Computed values

## (001)-cut slab of θ-Al2O3 (C2/m) with 6 cationic layers and vacuum on both sides, indexed on a 11.8 × 2.9 × 5.6 Å cell, 2×1 cell, with 1 × (O added as a peroxide) on each face per 34 Å² cell
r²SCAN+rVV10 results
remark: not checked against measurements
surface stress along the 5.81 Å cell edge (tensile positive): 4.48 N/m
surface stress σ_s perpendicular to the 5.81 Å cell vector (negative if compressive): 4.47 N/m
unsigned shear surface stress along the cell's 5.81 Å side: 0.14 N/m

## (010)-oriented freestanding β-Ga2O3 (C2/m) film 5 cation layers thick, Miller indices referred to a 12.2 × 3.0 × 5.8 Å cell, clean surface
r²SCAN+rVV10 results
remark: not checked against measurements; it may have no barrier to the lower form; only metastable
surface stress along the 5.81 Å cell edge (tensile positive): -0.83 N/m
surface stress σ_s perpendicular to the 5.81 Å cell vector (negative if compressive): 1.20 N/m
unsigned shear surface stress along the cell's 5.81 Å side: 0.00 N/m